Calculated properties

Rh5/Pt(111), most stable 3D or vertical isomer / r2SCAN+rVV10 / d_min(Rh-Rh) in the cluster: 2.54 Å / shortest bond length to surface Pt: 2.55 Å / net Bader charge of the cluster: 0.77 e / cluster-projected net spin moment, Hirshfeld scheme: 7.2 Bohr magnetons / cluster–substrate binding energy excluding the relaxation of the detached cluster (positive = bound): 10.97 eV
clean (110) facet of W, reaction HexSH → C6H13S* + H* (by S-H scission; HexSH = hexanethiol), A = 1.13 nm², P = 10 Pa / transition-state theory on optB88-vdW//r2SCAN+rVV10 (remark: r2SCAN+rVV10 missed its lab check on sticking probabilities; an upper limit; no saddle was found) / log10 γ (γ = reaction probability per collision) at 250 °C: 0.0
adsorbate layer of SiH on Si-terminated RhSi(011) with the MnP structure (axes c > a > b), lateral cell area: 1.58 nm² / RPBE//rev-vdW-DF2 (remark: not checked against measurements; at best metastable in rev-vdW-DF2) / adsorbate formation energy averaged over the layer, 13.9 nm⁻², with chemical potentials set by SiH₄(g) and H₂(g): 0.10 eV
Co-site Al at the Σ11 symmetric tilt grain boundary with (113) boundary plane and [11̄0] tilt axis in fluorite CoSi₂, areal solute density 1/0.94 nm⁻² / GGA-PBEsol (remark: not checked against measurements; the fracture surfaces are metastable) / change in ideal work of separation per segregant atom, Rice-Wang thermodynamic model, segregant remaining at its as-fractured site (negative if embrittling): -1.25 eV
HfZrO4 in P-1, interstitial Ti, an ordered alloy, with the pure elements as reservoirs / HSE (remark: a lower state may be missing; a hybrid suits this metal reservoir poorly; not checked against measurements) / E_f(q = 0, E_F = E_VBM): 3.29 eV
gaseous GeMe4, name: tetramethylgermane / B2GP-PLYP-D3(BJ)//ωB97X-D3(BJ) (remark: not checked against measurements) / IE_v: 10.06 eV / ionization energy (adiabatic): 8.97 eV
the gas-phase reaction Pd(nacnac)2 → Pd(nacnac) + nacnac, nacnac: N,N'-dimethyl-2,4-pentanediiminato / PBE0-D3(BJ) (remark: not checked against measurements) / bond dissociation energy at 298 K (as an enthalpy): 297.0 kJ mol⁻¹ / reaction entropy at 298 K and 1 bar: 269 J/(mol K)
conversion of HI* + O* to OH* + I* over δ-Ni₂Si(100) with Ni termination (b the shortest axis, c the longest) / optB88-vdW//rev-vdW-DF2 (remark: not checked against measurements) / energy of reaction with all species adsorbed separately: -1.56 eV
the gas-phase dissociative electron attachment e⁻ + MoCl(OEt) → Mo(OEt)⁻ + Cl / PBE0-D3(BJ)//ωB97X-D3(BJ) (remark: not checked against measurements) / 0 K thermochemical limit for the reaction: 3.80 eV
fluorinated α-Al2O3(0001), with 10.2 F per nm², ligand transfer F* + HCl → Cl* + HF, which hands Cl to a top Al atom (originally bonded to 2 O and 2 F), 1.37 nm² cell / ωB97M-V//r2SCAN+rVV10 (remark: not checked against measurements; the starting site has a lower form) / adsorption energy before reaction (negative if bound): -0.37 eV / energy of reaction between the separated reactants and the separated products: 0.17 eV / reaction energy from the separated reactants to the adsorbed products, before desorption: -0.03 eV / E_des of the gaseous product: 0.20 eV
gas-phase reaction Si(NMe2)3(OH) → Si(NMe2)3 + OH / CCSD(T)//PBE0-D3(BJ) (remark: not checked against measurements) / bond dissociation energy at 298 K (as an enthalpy): 559.7 kJ mol⁻¹
gaseous GaCpMe2, name: (cyclopentadienyl)dimethylgallium / ωB97M-V//ωB97X-D3(BJ) / C 2p weight in the hole orbital created by vertical ionization: 93 % / r_rms (ionized orbital, vertical ionization): 2.0 Å
amorphous In-Ga-Zn oxide (In:Ga:Zn = 1:4:1), Ga atom (bonded to 6 O; 2.80 Å from the defect) at interstitial H (charge -1; as a hydroxyl; nearest metals Ga at 2.4 Å, Ga at 2.4 Å, Ga at 2.4 Å, Ga at 2.5 Å and Ga at 2.8 Å) / LAK on r2SCAN geometries (remark: such values missed their lab check; a learned potential made the glass; it may ionize in a larger cell; metals trap two of the electrons, and in HSE06 such forms are almost never as stable as charge +1) / NQCC C_Q for Ga-71: -14.8 MHz
Cl occupying the oxygen site in underdense a-InGaZnO₄ (ρ = 5.53 g cm⁻³), E_F = E_CBM, μ referenced to ½Cl₂ and ½O₂ / HSE06 (relaxed in HSE06) (remark: a learned potential made the glass; not checked against measurements) / standard deviation of the formation energy over sites, charge state +1: 0.55 eV
Sc-Nb co-doped m-HfO₂ (P21/c), 6.25 cat% Sc and 6.25 cat% Nb, zero stress, one Hf₂₈Sc₂Nb₂O₆₄ special quasirandom structure (SQS) / r²SCAN (remark: not checked against measurements) / mean electronic dielectric constant: 4.67
isolated Lu⁰–Os⁰ atom pair, lowest state found, E_int/V_nn, with V_nn the nuclear repulsion energy / scalar-relativistic r2SCAN (remark: not checked against measurements) / screening function χ at an internuclear separation of 0.45 Å: 0.0414 / screening function χ at an internuclear separation of 0.5 Å: 0.0323 / screening function χ at an internuclear separation of 0.6 Å: 0.0197 / screening function χ at an internuclear separation of 0.7 Å: 0.0123 / screening function χ at an internuclear separation of 0.8 Å: 0.00790 / screening function χ at an internuclear separation of 0.9 Å: 0.00511
gas-phase dissociative ionization e⁻ + SnMe3Ph → SnMe2Ph + CH3⁺ + 2 e⁻ / PBE0-D3(BJ)//ωB97X-D3(BJ) (remark: not checked against measurements) / 0 K thermochemical limit for the reaction: 12.85 eV
c-Si, silver substitutional, defect charge +1, concentration 1e20 cm⁻³, carrier-phonon scattering not included / PBEsol (partly with r2SCAN force constants) + T-matrix and Boltzmann transport (remark: the same calculation in r2SCAN missed its lab check on dopants that give free carriers; may not be converged in the phonon mesh; rough, as its electronic state depends on the k-points; the force constants are rough; sensitive to a small gap between the defect's levels) / phonon thermal conductivity degradation (T = 300 K): 73 % / excess thermal resistivity at 300 K: 20 m K/kW
wurtzite AlN with 12.5% Mg and 12.5% Sn on the cation sublattice, zero stress, one Al₃₆Mg₆Sn₆N₄₈ special quasirandom structure (SQS) / LDA / ε_11^S (static, ⊥ c): 8.84 / clamped static relative permittivity along the c axis: 10.62
W(NtBu)2(NMe2)2 adsorbed on amorphous Si3N4 with 4.3 NH2 and 4.3 NH per nm², intact molecule, surface coverage 0.43 nm^-2 / r2SCAN+rVV10 (remark: partly dissociated, with a bond stretched by over 18%; one small patch, and a learned potential made the glass; the surface is metastable, as it has a lower form; a bond of the surface opens) / shortest adsorbate–surface W–N distance: 2.27 Å / shortest adsorbate–surface N–Si distance: 1.83 Å / largest adsorption-induced change in W-N bond length: 0.373 Å / largest adsorption-induced change in C-N bond length: 0.035 Å
Zn single atom on freestanding graphene with a V_6 hole (one C6 ring removed) edged by 6 substitutional O atoms / r2SCAN+rVV10 (remark: not checked against measurements) / E_b for penetration through the sheet, from the landing site: 0.45 eV
the gas-phase reaction Ta(CH3O)5 → TaO(CH3O)4 + CH3 / optB88-vdW//PBE0-D3(BJ) (remark: not checked against measurements) / Δ_rH(298 K): 343.6 kJ mol⁻¹
isolated Sb⁰–W⁰ atom pair, lowest-energy electronic solution found, head-on encounter, energy as E_CM / scalar-relativistic r2SCAN (remark: not checked against measurements; lacks spin-orbit coupling, which matters here) / distance of closest approach r_0 at E = 1 eV: 1.997 Å / distance of closest approach r_0 at E = 3 eV: 1.920 Å / distance of closest approach r_0 at E = 10 eV: 1.760 Å / distance of closest approach r_0 at E = 30 eV: 1.542 Å / distance of closest approach r_0 at E = 100 eV: 1.253 Å
gas-phase reaction between MoF₆ and atomic H yielding MoF₅ and HF by abstraction / PW6B95-D3(BJ)//ωB97X-D3(BJ) (remark: the same calculation in ωB97M-V missed its lab check on activation energies) / ΔH‡(298 K) relative to separated reactants on the doublet surface: 21.0 kJ mol⁻¹
clean (110) facet of Mo, RuO4 adsorbed, slab cell with a surface area of 1.12 nm² / RPBE//r2SCAN+rVV10 (remark: not checked against measurements) / adsorption energy of the intact molecule, negative when bound: -6.55 eV
bare Ru(0001) versus amorphous SiO2 with 4.1 OH per nm², initial uptake of (benzene)(1,3-cyclohexadiene)ruthenium after the inhibitor aniline (100 Pa; a full layer wherever it stays), precursor at 10 Pa / transition-state theory on optB88-vdW//r2SCAN+rVV10 (no better than guessing on published processes) (remark: r2SCAN+rVV10 missed its lab check on sticking probabilities; first steps on ideal surfaces, not a film's selectivity; one patch of a glass that a learned potential made; the limits are for a further step that takes 1 s or no time; the slab has a lower form; this approach missed its lab check on selectivity; uptake on Ru(0001) is rough; uptake on SiO2 may be too low) / lower bound on log10 of the ratio of uptake rates, Ru(0001) to SiO₂, at 150 °C: -2.6 / lower bound on log10 of the ratio of uptake rates, Ru(0001) to SiO₂, at 250 °C: -2.5 / lower bound on log10 of the ratio of uptake rates, Ru(0001) to SiO₂, at 350 °C: -2.2 / maximum log10 ratio of uptake rates, Ru(0001) over SiO₂, at 150 °C (upper bound): -1.6 / maximum log10 ratio of uptake rates, Ru(0001) over SiO₂, at 250 °C (upper bound): 1.4 / maximum log10 ratio of uptake rates, Ru(0001) over SiO₂, at 350 °C (upper bound): 3.4
an isolated pair of neutral Cs atoms, lowest electronic state found, relative to the separate atoms / scalar-relativistic LDA (remark: not checked against measurements) / pair potential V(r) at r = 2.4 Å: 4.162 eV / pair potential V(r) at r = 2.6 Å: 2.155 eV / pair potential V(r) at r = 2.8 Å: 1.076 eV / pair potential V(r) at r = 3 Å: 0.478 eV / pair potential V(r) at r = 3.25 Å: 0.050 eV / pair potential V(r) at r = 3.5 Å: -0.216 eV
SnO₂ (P42/mnm) heavily doped with Br to 1.1×10²¹ cm⁻³ (2.08% substitution of O), periodic array of neutral dopants, at the undoped r2SCAN lattice, site symmetry m, no spin-orbit coupling / LAK on r2SCAN geometries (remark: not checked against measurements; another form is close in energy, and other methods may prefer it) / carrier group velocity at the Fermi surface divided by that of the pristine host band, corrected for the array's zone folding: 1 / unfolded spectral weight at the Fermi wave vector k_F: 95 % / proportion of the band's wavefunction weight on Br sites at E = E_F: 1.6 % / pre-doping band weight on the replaced atom at E_F: 0.9 %
short-circuited Al(111)/wurtzite Al₀.₆₇Sc₀.₃₃N(0001)/Al(111) capacitor, 8 cation planes thick, ordered alloy with zigzag chains of the rarer cation, fcc Al strained to fit the film, abrupt single-domain model, with 1 N added for each outermost cation at its top interface / r2SCAN+rVV10 (remark: not checked against measurements; an electrode reconstructed; a band edge is near the Fermi level in r2SCAN+rVV10, so carriers may spill into the film) / Δ[(φ_n,top + φ_n,bottom)/2] between polarization states (up − down): -0.90 eV
O/TiN(100) at a coverage of 2.8 atoms/nm² on the initially bare surface, recoil ejection of TiO from the surface, recoil group: whole TiO, direction: outward normal, Ti-N bonds to surface: 5, depth of group's Ti below highest atom: 1.65 Å, cell: 0.71 nm², temperature: 0 K / r2SCAN molecular dynamics (remark: not checked against measurements) / estimated outward translational kinetic energy of emitted TiO far from the surface, given a recoil of 7.482 eV: 0.03 eV / estimated outward translational kinetic energy of emitted TiO far from the surface, given a recoil of 7.894 eV: 0.38 eV / estimated outward translational kinetic energy of emitted TiO far from the surface, given a recoil of 10.69 eV: 3.11 eV
a 4-atom Ir cluster on Cu(111), lowest heaped or upright form / r2SCAN+rVV10 / d_min(Ir-Ir) in the cluster: 2.40 Å / shortest bond length to surface Cu: 2.41 Å / net Bader charge of the cluster: -0.60 e / cluster-projected net spin moment, Hirshfeld scheme: 2.7 Bohr magnetons / cluster–substrate binding energy excluding the relaxation of the detached cluster (positive = bound): 8.84 eV
clean (0001) facet of Co, reaction Hf(NMe2)4 → Hf(NMe2)3* + NMe2* (Hf(NMe2)4 = tetrakis(dimethylamido)hafnium) at a full inhibitor layer of acetic acid (bound by AcOH → C2H3O2* + ½ H2; 6.8 per nm²), less one molecule per cell,, slab cell with a surface area of 1.47 nm² / r2SCAN+rVV10 (remark: not checked against measurements; the top may be a constrained point on the way into the layer) / transition-state level, with the zero of energy at the separated reactants: -0.15 eV